Computed values

interstitial carbon at the Σ3 (112)[1$\bar{1}$0] symmetric tilt GB in RhAl (CsCl structure type), 1 solute atom per 0.87 nm²; r2SCAN (remark: not checked against measurements); segregation energy from an interstitial site in bulk RhAl (negative if bound) (most stable site): -2.05 eV